First-principles data

Task: estimate the r²SCANh result for ordered Cd0.2Hg0.8Se0.2Te0.8 (No. 44) (biaxial ε∥ = -1%, (001) plane).
Answer: energy relative to the unstrained cell 0.872 meV/atom and mean in-plane stress, positive in tension -0.418 GPa

Q: What does DFT-HSE06 give for Ag1 In2 Zn1 (No. 166) (biaxial ε∥ = -2.4%, (0001) plane)?
A: The energy relative to the unstrained cell is 9.852 meV/atom and the mean in-plane stress, positive in tension is -3.212 GPa.

Q: What does DFT-r2SCAN give for Ag2 Ba1 Ge1 S1 Se3 (No. 8) ((010)-plane biaxial strain: +1.5%, cell clamped out of plane)?
A: The energy relative to the unstrained cell is 3.276 meV/atom and the mean in-plane stress, positive in tension is 1.395 GPa.

Q: What does DFT-r2SCAN give for CrV3P4 (Pm) (-1% biaxial strain in the (001) plane)?
A: The energy relative to the unstrained cell is 2.322 meV/atom and the mean in-plane stress, positive in tension is -2.897 GPa.